formula & case & functional & remark & result \\
\hline
homogeneous gas-phase protolytic reaction between WH(O)2Cl and H2 producing WH2(O)2 and HCl & - & transition-state theory with Eckart tunneling on PW6B95-D3(BJ)//ωB97X-D3(BJ) & the same calculation in ωB97M-V missed its lab check on rates & log10 of the bimolecular rate constant in cm³/(molecule·s) at 100 °C (high-pressure limit) -31.4; log10 of the bimolecular rate constant in cm³/(molecule·s) at 200 °C (high-pressure limit) -27.4; log10 of the bimolecular rate constant in cm³/(molecule·s) at 300 °C (high-pressure limit) -24.7; log10 of the bimolecular rate constant in cm³/(molecule·s) at 400 °C (high-pressure limit) -22.8 \\
a-Ga-Zn-O (cation ratio Ga:Zn = 5:1) & O atom (neighbours Ga at 1.88 Å (which has 5 O), Zn at 1.91 Å (4 O), Ga at 2.01 Å (5 O)), defect-free quenched configuration #3, spectral broadening 1 eV, measured ZnO peak used as the energy calibration standard & r2SCAN with a full core hole & not checked against measurements; a learned potential made the glass & X-ray absorption cross-section σ at O K-edge peak 1 of 2 0.92 Mb; σ$_{peak}$ (O K-edge, 2nd of 2 peaks) 0.98 Mb \\